Calculated properties

Task: estimate the r2SCAN+rVV10 result for AsPO4 (Pnma).
Answer: density 3.80 g/cm³, energy above competing phases -88 meV/atom and cohesive energy 4.92 eV/atom